DFT results

With GGA-PBEsol, we obtain for one adsorbed Nb atom on the bare (100) surface of MgO (remark: the same calculation in r2SCAN+rVV10 missed its lab check on barriers) an Ed (hopping, easiest direction) of 0.618 eV.
Calculations on a Ga atom (neighbours O at 1.79, 1.84, 1.86 and 1.90 Å; nearest metal Ga at 3.00 Å; 4.54 Å from the defect) at an O vacancy holding one H (charge 0; as H on metal; the missing O was bonded to 2 Ga and 1 Zn; nearest metals Ga at 1.6 Å, Ga at 1.9 Å, Zn at 2.3 Å, Ga at 3.0 Å and Ga at 3.3 Å) in amorphous Ga-Zn oxide (Ga:Zn = 5:1) with LAK on r2SCAN geometries (remark: not checked against measurements; a learned potential made the glass; the isotropic part lacks core polarization; this form is never the stable one in HSE06) yield an a_iso for ⁶⁹Ga of 72.8 MHz, a ⁶⁹Ga hyperfine tensor principal component with the smallest absolute value of 69.8 MHz, a principal ⁶⁹Ga hyperfine coupling constant of intermediate magnitude of 70.0 MHz and a ⁶⁹Ga HFC tensor principal value of greatest magnitude of 78.6 MHz.
Calculations on a free-standing 0.62 nm diameter [100] nanowire of TaC (Fm-3m) (12 atoms per repeat, as Ta6C6) with PBEsol on rescaled r2SCAN geometries yield a g(EF), electronic density of states per atom at the Fermi level of 0.538 states/(eV atom).
Calculations on a HfSSe (Se-Hf-S from the bottom) on SnS2 bilayer in AbC BcA stacking (stacking order: bottom → top, anions: uppercase, in-plane lattices: strained to match) with optB86b-vdW (remark: not checked against measurements) yield an absolute VBM position (referenced to the vacuum above) of -5.854 eV and a conduction band edge Ec relative to the vacuum level on the upper side of -5.346 eV.
Calculations on Pb-substituted In2O3 (Ia-3, 1.56% of In atoms replaced, dopant density 4.8×10²⁰ cm⁻³) (charge-neutral periodic doping, site bonded to 6 oxygen atoms, cell fixed to the undoped r2SCAN lattice, dopant site symmetry 2, no spin-orbit interaction) with LAK on r2SCAN geometries (remark: not checked against measurements; another form is close in energy, and other methods may prefer it) yield a host-core-aligned shift of the valence band maximum (VBM) with doping of -0.019 eV, a spectral weight retained by the valence band edge of 99 %, a fraction of the valence band edge state on lead of 0.0 %, a CBM energy of the doped crystal relative to the pristine CBM, after alignment at the host cores of -0.156 eV, a CBM spectral weight of 91 % and a CBM weight on Pb of 6.9 %.
Calculations on C on Si's site near the interface of SiO2 on 4H-SiC(1-100) (1.3 Å into the 4H-SiC from interface 2, at a site bonded to 3 C + 1 O, Fermi level at the VBM of 4H-SiC, against graphite and Si) with HSE (remark: one site in one model; includes a wider rearrangement of the stack; its rebonding leaves an atom further out short of a bond; not checked against measurements) yield a defect formation energy in charge state +2 of 5.95 eV.
Calculations on the band of the antisymmetric C-H stretch of CH3 bonded to N (mixed with the C-H stretch of CH3 bonded to N; the 3rd highest in wavenumber of 3 such; 2 modes per cell) at the reacting site after the step Hf(NMe2)4 → Hf(NMe2)3* + NMe2* on bare AlN(10-10) (0.9 nm² cell) with GGA-PBEsol (remark: the product may have lower forms) yield an average length of the stretching bonds of 1.114 Å.
Calculations on the reaction SiCl4 → SiCl3* + Cl* (dissociative adsorption) on bare amorphous InGaZnO4 (1.16 nm² cell) with rev-vdW-DF2//r2SCAN+rVV10 (remark: r2SCAN+rVV10 missed its lab check on barriers; one patch of a glass that a learned potential made) yield an activation energy from the adsorbed state of 0.24 eV, an ETS relative to the separated reactants of -0.64 eV, an Ea,rev of 1.87 eV and a maximum cumulative rise in energy from any state to a later one on the reaction profile, net of any dips of 0.24 eV.
With r2SCAN on r2SCAN+rVV10 geometries, we obtain for an N atom (bonded to 2 C and Hf) of intact adsorbed HfCp(NMe2)3 on adsorbate-free Ir (111) facet (adsorbed at an areal density of 0.98/nm²) (remark: partly dissociated, with a bond stretched by over 18%) a ground-state q_Bader(N) of -1.29 e.
With r2SCAN molecular dynamics, we obtain for the N PKA in BN (F-43m) (one 56.3 eV recoil event along [0.32 -0.48 1] in a 184-atom cell at 0 K, 4-fold coordinated by B, launched 26° from the vector to a bonded neighbour, initial line of flight passing 0.6 Å from the N atom 4.4 Å ahead) a PKA kinetic energy at t = 25.66 fs of 1.29 eV, a PKA kinetic energy at t = 39.68 fs of 1.67 eV, a PKA kinetic energy at t = 58.62 fs of 0.96 eV, a PKA kinetic energy at t = 87.2 fs of 0.68 eV and a PKA kinetic energy at t = 130.89 fs of 0.03 eV.
With r2SCAN + transition-state theory, we obtain for H interstitial in amorphous In-Zn-O (In:Zn = 2:1) (168-atom cell, configuration 6) (remark: a learned potential made the glass; not checked against measurements) a hydrogen/deuterium diffusion coefficient ratio, DH/DD, at 300 °C of 1.7.
Calculations on a vacancy on the oxygen sublattice paired with scandium on the hafnium site (V_O–Sc_Hf) in ordered Hf0.5Zr0.5O2 (Pc) (polar orthorhombic phase, Hf and Zr in alternate (001) planes, charge +2, spin 1/2, on the O site with 2 Hf and 1 Zr at a mean 2.11 Å, about C1 symmetry, nucleus: Zr with 7 O at 2.09 to 2.22 Å, 2.17 Å from the atom with the most spin) with HSE (remark: the isotropic part lacks core polarization) yield a ⁹¹Zr dipolar hyperfine term T (A∥ = a_iso + 2T) of 0.56 MHz.
Calculations on H2 coadsorbed with acac on Mo(110) (acac preadsorbed at 1.7 nm⁻²) (1.75 nm² cell, acac: acetylacetonate) with RPBE//rev-vdW-DF2 (remark: the same calculation in rev-vdW-DF2 missed its lab check on clean surfaces; the search may have missed a lower arrangement of the layer) yield an E_ads (negative if bound) of -0.17 eV.
Calculations on the ligand transfer F* + SiCl3(CH3) → Cl* + SiFCl2(CH3), which hands Cl to a top Zr atom (originally bonded to 6 F) on β-ZrF4(-111) (1.80 nm² cell) with rev-vdW-DF2//r2SCAN+rVV10 (remark: not checked against measurements) yield a binding energy of the reactant on the surface before reaction (negative if bound) of -0.45 eV, an E_rxn, isolated reactants to isolated products of -0.18 eV, a reaction energy from the separated reactants to the adsorbed products, before desorption of -0.66 eV and a reaction energy of the product desorption step of 0.48 eV.
With RPBE//rev-vdW-DF2, we obtain for the reaction Ru(chd)(CO)3* → Ru(CO)3* + chd* on Ru(10-15) precovered with 5.9 O per nm² (1.69 nm² cell, chd: 1,3-cyclohexadiene) (remark: a ligand is bound by another atom than usual; the layer rearranges into a higher form than its reference, and a lower one may exist; an adsorbed state may be short-lived; the barrier may be far too high, as the path may not begin at the reactant's lowest pose; the search may have missed a lower arrangement of the layer; DFT didn't follow the whole path; the reactant is unbound in this method, so this means little) an activation barrier relative to the adsorbed reactant of 1.29 eV.
With r2SCAN+rVV10, we obtain for the reaction O-SiH2(NMe2)* + NH3 → O-SiH2(NH2)* + HNMe2 (co-reactant's ligand exchange; following O-H* + SiH2(NMe2)2 → O-SiH2(NMe2)* + HNMe2; the grafted Si is bonded to one O of the surface) on α-cristobalite SiO2(101) with 4.9 single silanols per nm² (1.63 nm² cell) an ε_HOMO of the starting slab relative to the vacuum level of -6.42 eV, a position of the initial slab's lowest empty electronic state relative to E_vac of -1.11 eV, a slab HOMO energy vs. vacuum after reaction (any gas-phase product removed) of -7.31 eV and an E_LUMO − E_vac of the slab after reaction, with any gaseous byproduct removed of -1.25 eV.
Calculations on an O atom (bonded to 1 In and 2 Ga; 3.59 Å from the defect) at interstitial H (charge +1; as a hydroxyl; nearest metals Ga at 2.4 Å, Ga at 2.5 Å, Ga at 2.6 Å, Ga at 3.0 Å and Ga at 3.4 Å) in amorphous oxide of In and Ga in the atomic ratio 1:5 with r²SCAN (remark: such values missed their lab check; a learned potential made the glass) yield a C_Q(¹⁷O) of 5.98 MHz and a η (EFG) of 0.37.
Calculations on B on Si's site next to Sc on Si's site in 4H-SiC (P63mc) (4H polytype, charge -1, Cs symmetry, local vibrational mode: the highest of 4, in a phonon gap) with r²SCAN (remark: its lab check passed, but had no case like this) yield a harmonic wavenumber of 711 cm⁻¹ and a harmonic vibrational frequency with the defect's ¹¹B replaced by ¹⁰B of 717 cm⁻¹.
With DD-PBE0 on HSE06 geometries, we obtain for lithium at an interstitial site paired with a substitutional gold impurity (Li_i–Au_Si) in Si (charge +1, spin 3/2, about C3v symmetry, nucleus: Si with 4 Si at 2.34 to 2.35 Å, 6.08 Å from the atom with the most spin, mean of 3 alike) (remark: the ground state is unsure) an integrated spin magnetization in the atom's Voronoi volume of 0.031 electrons.
With ωB97M-V/C-PCM//B3LYP-D4, we obtain for rupture of the Si–N linkage of Si(CH3)(OH)2-NHSiH3 (a molecular model of SiCN) on attack by HF together with H3PO4 in water (3 more waters included explicitly, 1 mol dm⁻³ etchant with its components already associated, proceeds associatively) (remark: this method missed its lab check; the change with temperature is unreliable; ωB97M-V's Si-N barriers are far below those from measured etch rates) a log10 of the Eyring rate constant per bond (s⁻¹) at 80 °C and 1 M preassociated etchant of 5.9 and a log10 of the Eyring rate constant per bond (s⁻¹) at 160 °C and 1 M preassociated etchant of 5.1.
Calculations on cobalt on the zirconium site (Co_Zr) in monoclinic ZrO2 (charge +2, spin 5/2, about C1 symmetry, nucleus: O with 1 Co at 2.18 Å and 2 Zr at 2.25 to 2.30 Å, 2.18 Å from the atom with the most spin) with PBEsol on HSE06 geometries (remark: a lower, rearranged state exists; the ground state is unsure; another electronic state than HSE06's) yield an isotropic ¹⁷O hyperfine constant A_iso of -15.3 MHz, an electron–nuclear dipolar coupling constant T for ¹⁷O (A∥ = A_iso + 2T) of -11.4 MHz, an electric quadrupole interaction constant eQV_zz/h of O-17 of -5.28 MHz and an integrated spin magnetization in the atom's Voronoi volume of 0.759 electrons.
Calculations on AlSb (F-43m) (sheared along [-1-12] on (111), cell otherwise free to relax) with r²SCAN yield a strain energy at 1.4% shear strain of 0.5 meV per atom, a strain energy at 3.5% shear strain of 3.1 meV per atom, a strain energy at 7% shear strain of 12.8 meV per atom, a strain energy at 10.5% shear strain of 29.7 meV per atom, a strain energy at 14% shear strain of 53.9 meV per atom and a strain energy at 17.5% shear strain of 86.0 meV per atom.
With RPBE//r2SCAN+rVV10, we obtain for the originally bare (1-102) face of alpha-Al2O3 after uptake of 1.6 HF molecules per square nanometer (1.22 nm^2 surface supercell) a ΔE_vac vs. the unmodified surface (referenced to the potential deep in the slab) of 0.57 eV.
With HISS, we obtain for a Si dangling bond (backed by two Si and one O) near the interface of SiO2 on Si(001) (1.2 Å into the Si from interface 1, total charge +1, reaction: Si-H + H in a bond of the channel → bare Si + H2) (remark: one path at one site in one model; the same calculation in HSE06 missed its lab check) a ΔETS relative to a lone neutral dangling bond, H2 gas and a hole at Ev of Si of 0.35 eV and an E_final − [E(isolated DB⁰) + E(H2, gas) + E(h⁺ at Si VBM)] of -0.48 eV.
Calculations on a C atom (bonded to 3 H and N; one of 2 alike) of intact adsorbed SiMe3(NMe2) on fluorinated wurtzite ZnO(10-10), with 11.9 F per nm² (coverage 0.75 per nm²) with HSE06 ΔSCF on r2SCAN+rVV10 geometries (remark: its lab check passed, but had no case like this; the surface is metastable, as it has a lower form; a bond of the surface opens) yield a C 1s BE (vs. E_vac of the adsorbate-free surface, one-point calibration to experiment) of 292.37 eV.
Calculations on an O atom (bonded to 1 In and 3 Zn; 2.84 Å from the defect) at interstitial H (charge -1; as a hydroxyl; nearest metals Zn at 2.5 Å, Zn at 2.6 Å, Zn at 2.6 Å, Zn at 2.7 Å and In at 2.7 Å) in amorphous oxide of In and Zn in the atomic ratio 1:5 with r²SCAN (remark: not checked against measurements; a learned potential made the glass; it may ionize in a larger cell; metals trap two of the electrons, and in HSE06 such forms are almost never as stable as charge +1; includes a lasting rearrangement of the glass; without the cell's charged background, about 0.2 eV higher per unit of positive charge; with the core hole its sign may differ) yield an O 1s binding energy shift in the initial-state approximation, relative to the O mean in the pristine film of 0.02 eV and an O 1s BE shift (initial state only, same atom, defective minus pristine) of -0.01 eV.
Calculations on hydrogen at an interstitial site paired with niobium on the hafnium site (H_i–Nb_Hf) in baddeleyite-type HfO2 (charge +1, spin 1/2, about C1 symmetry, nucleus: Hf with 7 O at 2.04 to 2.24 Å, 3.38 Å from the atom with the most spin) with PBEsol on HSE06 geometries (remark: hardly checked against measurements for such a metal; the isotropic part lacks core polarization) yield a ¹⁷⁷Hf isotropic hyperfine parameter a_iso of 23.4 MHz and a dipolar ¹⁷⁷Hf hyperfine coupling constant T (A∥ = a_iso + 2T) of -0.49 MHz.
With HSE06 at r2SCAN's lattice, we obtain for hydrogen at an interstitial site paired with silicon on the indium site (H_i–Si_In) in CuAu-I ordered In0.5Ga0.5As (P-4m2) (In and Ga in alternate (001) planes (the real alloy is mostly random), charge 0, Cs symmetry, local vibrational mode: the 3rd highest of 5, a bend or wag of H across its bond to Si) a harmonic frequency calculated in the 64-atom host supercell with one k-point of 820 cm⁻¹.
With r²SCAN, we obtain for an O atom (bonded to 1 In and 3 Zn; 3.13 Å from the defect) at an O vacancy with one H 2.3 Å away (charge -1; as H on metal; the missing O was bonded to 1 In and 3 Zn; the metals nearest to the vacant site are In at 1.9 Å, Zn at 2.0 Å, Zn at 2.2 Å, Zn at 2.2 Å and In at 3.0 Å) in amorphous In-Zn oxide (In:Zn = 1:1) (remark: such values missed their lab check; a learned potential made the glass; it may ionize in a larger cell; metals trap two of the electrons, and in HSE06 such forms are almost never as stable as charge +1) a C_Q(¹⁷O) of -1.63 MHz and a η (EFG) of 0.57.
With r²SCAN, we obtain for (Sr, Nb)-codoped t-HfO2 (P42/nmc) with dopants on 6.25% and 12.5% of cation sites, respectively (σ = 0, single SQS configuration, Hf26Nb4Sr2O64) (remark: not checked against measurements; the tetragonal cell is distorted, and is tetragonal only on average) an ε∞ (mean) of 4.75.
With LC-ωPBE-D3(BJ)/SMD//B3LYP-D4, we obtain for the SiF3-C2H5 cluster (modelling a low-k film, as deposited or after a plasma) undergoing Si-C bond cleavage by F⁻ in water (with 3 extra explicit water molecules and 1 M etchant, via an associative route) (remark: this method missed its lab check) a Gibbs free energy barrier at 25 °C (largest rise from the reactants or any preceding minimum, including off-path minima) of 129.6 kJ/mol and a log10 of the per-bond transition state theory rate in s⁻¹ at 25 °C in 1 M etchant of -9.9.
With r2SCAN on HSE06 geometries, we obtain for chromium on the tin site (Cr_Sn) in rutile SnO2 (charge -1, spin 3/2, about D2h symmetry, nucleus: O with 3 Sn at 2.06 to 2.07 Å, 4.27 Å from the atom with the most spin, mean of 8 alike) (remark: in a test radical the isotropic part was over 25% off the all-electron value) an isotropic ¹⁷O hyperfine constant A_iso of -0.41 MHz and an electron–nuclear dipolar coupling constant T for ¹⁷O (A∥ = A_iso + 2T) of -0.16 MHz.